Calculated properties

Formula & System & Method & Remark & Calculated reaction energy of the conversion reaction [eV] \\
\hline
bare α-Al2O3(0001) & reaction Al* + Ga(CH3)3(g) → [1 Ga in Al's place]* + Al(CH3)3(g) at a top Al atom (originally bonded to 3 O), 1.37 nm² cell & RPBE//r2SCAN+rVV10 & not checked against measurements & 2.26 \\
clean wurtzite ZnO(10$\bar{1}$0) surface & reaction Zn* + AlCl3(g) → [1 Al in Zn's place, with 1 Cl adsorbed]* + ZnCl2(g) at a top Zn atom (originally bonded to 3 O), cell area 1.34 nm² & rev-vdW-DF2//r2SCAN+rVV10 & not checked against measurements & -2.37 \\
bare MgO(100) & reaction Mg* + SiF4(g) → [1 Si in Mg's place, with 2 F adsorbed]* + MgF2(g) at a top Mg atom (originally bonded to 5 O), 1.41 nm² cell & RPBE//r2SCAN+rVV10 & not checked against measurements & 2.30 \\
adsorbate-free In$_2$O$_3$(111) (bixbyite) & reaction In* + 2 Zn(CH3)2(g) → [2 Zn in In's place, with 1 CH3 adsorbed]* + In(CH3)3(g) at a top In atom (originally bonded to 5 O), cell area 1.78 nm² & r2SCAN+rVV10 & not checked against measurements; a state may be metastable & -0.44 \\
bare ($\bar{1}$11) surface of monoclinic HfO$_2$ & reaction Hf* + NbCl5(g) → [1 Nb in Hf's place, with 1 Cl adsorbed]* + HfCl4(g) at a top Hf atom (originally bonded to 6 O), cell area 1.31 nm² & rev-vdW-DF2//r2SCAN+rVV10 & not checked against measurements & -0.95 \\
bare monoclinic ZrO2(-111) & reaction Zr* + TaF5(g) → [1 Ta in Zr's place, with 1 F adsorbed]* + ZrF4(g) at a top Zr atom (originally bonded to 6 O), 1.33 nm² cell & HSE06-D3(BJ)//r2SCAN+rVV10 & not checked against measurements & -0.62 \\